Simulation summary

We ran r2SCAN meta-GGA on MoLaO4Br (Pc, no. 7) and found that its NLO coefficient d_powder is 1.12 pm/V, its largest nonlinear optical coefficient d with fundamental and second harmonic polarised in the same direction is 1.51 pm/V and its Miller δ is 0.029 pm/V.
We ran r²SCAN+rVV10 on B2S3 (P21/c, no. 14) and found that its pressure dependence ∂ν_i/∂P of the highest-frequency vibration is 6.2 cm-1/GPa, its Grueneisen coefficient of the highest-lying vibrational mode is 0.08, its min. Grüneisen γ (modes ≥ 50 cm-1) is -0.3 and its incompressibility is 14 GPa.
We ran r²SCAN+U on WNiDyNaO6 (P21, no. 4) (300 K) and found that its percentage ratio of third-order to harmonic forces under classical thermal sampling is 16, its four-phonon percentage of the total scattering rate of heat-carrying phonons is 5 and its percentage contribution of tunneling to thermal conductivity is 9.
We ran r2SCAN meta-GGA on MgCuYSe3 (P21/m, no. 11) and found that its rms atomic displacement of yttrium per Cartesian direction at 0 K is 0.042 Å, its rms atomic displacement of copper per Cartesian direction at 0 K is 0.051 Å, its rms atomic displacement of magnesium per Cartesian direction at 0 K is 0.062 Å and its rms atomic displacement of selenium per Cartesian direction at 0 K is 0.043 Å.
When Sc8Te (P-62m, no. 189) is calculated with PBEsol+SOC, the plasma frequency is 2.3 eV, the RMS Fermi speed is 0.21 ×10⁶ m/s, the total density of states at E_F (spin up + spin down) is 1.10 per eV per atom, the total e–ph coupling constant is 0.34, the λ_tr is 0.47 and the median phonon energy weighted by α_tr²F(ω)/ω is 15 meV.
When CaAsF7 (P-1, no. 2) is calculated with r2SCAN meta-GGA (remark: without LO-TO splitting), the highest Γ-point phonon frequency is 757 cm^-1.
When p-type transport in MoZnSr2O6 (I4/m, no. 87) is calculated with HSE06+SOC, the 900 K Seebeck coefficient when doped to 1e+18 carriers per cubic centimeter is 856 μV/K, the 900 K Seebeck coefficient when doped to 1e+19 carriers per cubic centimeter is 658 μV/K, the 900 K Seebeck coefficient when doped to 1e+20 carriers per cubic centimeter is 460 μV/K and the 900 K Seebeck coefficient when doped to 1e+21 carriers per cubic centimeter is 264 μV/K.
In experiments on NbGe2 (P6222), the thermal conductivity is 0.31 W/(cm K), or 31 W/(m K). We ran r2SCAN meta-GGA on NbGe2 (P6222) (at 300 K) (remark: metallic, and in good metals electrons carry most of the heat; the lattice part leaves out scattering by electrons, so may be too high) and found that its Wiedemann–Franz estimate of κ_e at T = 300 K is 13 W m⁻¹ K⁻¹, its κ_L is 10 W m⁻¹ K⁻¹, its lattice thermal conductivity κ_pure of isotopically pure material is 11 W m⁻¹ K⁻¹, its lattice thermal conductivity κ_L for 100 nm grains is 6.4 W m⁻¹ K⁻¹, its thermal diffusivity due to phonons is 4.1 mm²/s, its C_V is 2.40 MJ/(m³ K) and its heat-capacity-weighted anharmonic phonon linewidth as a percentage of frequency is 0.40.
We ran r²SCAN+U on FeBaF5 (P21/c, no. 14) (300 K) and found that its percentage ratio of third-order to harmonic forces under classical thermal sampling is 20, its four-phonon percentage of the total scattering rate of heat-carrying phonons is 17 and its percentage contribution of tunneling to thermal conductivity is 37.
When ordered Ga0.125Al0.875N (Cm, no. 8) is calculated with r2SCAN meta-GGA (remark: signs depend on the cell's orientation), the piezo constant e11 is -1.37 C/m², the piezo constant e12 is 0.57 C/m², the piezo constant e13 is 0.56 C/m², the piezo constant e15 is 0.00 C/m², the piezo constant e24 is 0.01 C/m² and the piezo constant e26 is 0.31 C/m².
When Zr2Si (I4/mcm, no. 140) is calculated with r2SCAN meta-GGA, the pressure dependence ∂ν_i/∂P of the highest-frequency vibration is 3.6 cm-1/GPa, the Grueneisen coefficient of the highest-lying vibrational mode is 1.40, the min. Grüneisen γ (modes ≥ 50 cm-1) is 1.29 and the incompressibility is 131 GPa.
We ran HSE06+SOC on electrons in Hf3SiO8 (P-43m) and found that its peak relaxation-time-normalized power factor at 300 K is 11 ×10¹⁰ W/(m K² s), its peak relaxation-time-normalized power factor at 600 K is 27 ×10¹⁰ W/(m K² s) and its peak relaxation-time-normalized power factor at 900 K is 36 ×10¹⁰ W/(m K² s).
We ran r2SCAN meta-GGA on Tb2O3 (C2/m) and found that its Froehlich coupling parameter of the electron polaron is 3.17, its binding energy of the electron polaron is 198 meV, its electron polaron effective mass is 2.2 m_e, its dimensionless Fröhlich hole–phonon coupling constant is 5.31, its hole polaron binding energy is 340 meV and its mean polar LO phonon energy is 59 meV.
When TaAlMg2N4 (Pmn21, no. 31) is calculated with r2SCAN meta-GGA (remark: signs depend on the cell's orientation), the piezoelectric strain constant d15 is 2.5 pC/N, the piezoelectric strain constant d24 is 2.4 pC/N, the piezoelectric strain constant d31 is 5.1 pC/N, the piezoelectric strain constant d32 is 6.1 pC/N and the piezoelectric strain constant d33 is -15.3 pC/N.
When AlGaMgTe4 (I-4, no. 82) is calculated with r²SCAN+rVV10, the E_hull is 0.0 meV/atom, the cohesive energy (E_coh) is 3.29 eV/atom, the density is 4.68 g/cm3 and the ΔE_f with SOC is -0.621 eV/atom.
When CuAlP2Se6 (R3) is calculated with r²SCAN+rVV10 and r²SCAN, the Froehlich coupling parameter of the electron polaron is 0.320, the binding energy of the electron polaron is 9.3 meV, the electron polaron effective mass is 0.22 m_e and the mean polar LO phonon energy is 29 meV.
When SnPd5P (P4/mmm, no. 123) is calculated with PBEsol+SOC, the plasma frequency is 4.4 eV, the RMS Fermi speed is 0.53 ×10⁶ m/s, the ω_log is 13 meV, the coupling-weighted RMS phonon energy is 18 meV, the product λ⟨ω²⟩ of electron-phonon coupling strength and mean-square phonon energy is 110 meV² and the energy below which phonons contribute 50% of the EPC constant λ is 13 meV.
When orthorhombic Pt3Si is calculated with r2SCAN meta-GGA, the rms atomic displacement of platinum per Cartesian direction at 0 K is 0.032 Å and the rms atomic displacement of silicon per Cartesian direction at 0 K is 0.048 Å.
We ran r2SCAN meta-GGA on Tm6UO12 (R-3) (at 300 K) and found that its lattice contribution to the thermal conductivity parallel to a is 4.6 W m⁻¹ K⁻¹, its LTC along the b-axis is 4.6 W m⁻¹ K⁻¹ and its lattice thermal conductivity along the c axis is 6.5 W m⁻¹ K⁻¹.
We ran r2SCAN meta-GGA on Ga5PtSc3 (P-62m, no. 189) and found that its ħω_max is 31 meV.
We ran r2SCAN meta-GGA on the Nb 3d level in Nb2SrO6 (P-31m, no. 162) (reference: niobium, in space group 229) and found that its VBM-referenced binding energy (BE) is 204.57 eV, its core-level shift is 2.27 eV, its initial-state contribution to the core-level shift is 0.35 eV and its final-state contribution to the core-level shift is 1.92 eV.
When YSiBO5 (P31, no. 144) (600 K) is calculated with r2SCAN meta-GGA, the 50% thermal conductivity accumulation frequency at 100 nm grain size is 92 cm^-1 and the 90% thermal conductivity accumulation frequency at 100 nm grain size is 615 cm^-1.
When Fe3YBa2O8 (P4/mmm, no. 123) (300 K) is calculated with r²SCAN+U, the κ_L is 4.5 W m⁻¹ K⁻¹, the lattice thermal conductivity κ_pure of isotopically pure material is 4.5 W m⁻¹ K⁻¹, the lattice thermal conductivity κ_L for 100 nm grains is 3.3 W m⁻¹ K⁻¹, the thermal diffusivity due to phonons is 1.7 mm²/s, the C_V is 2.62 MJ/(m³ K) and the heat-capacity-weighted anharmonic phonon linewidth as a percentage of frequency is 3.3.
When BiInNi2Zr2 (I-42d, no. 122) is calculated with HSE06+SOC, the undoped thermopower at 300 K with ∇T along a is -338 μV/K, the undoped thermopower at 600 K with ∇T along a is -167 μV/K, the undoped thermopower at 900 K with ∇T along a is -128 μV/K, the thermoelectric power of the undoped crystal parallel to the c axis at 300 K is -313 μV/K, the thermoelectric power of the undoped crystal parallel to the c axis at 600 K is -219 μV/K and the thermoelectric power of the undoped crystal parallel to the c axis at 900 K is -188 μV/K.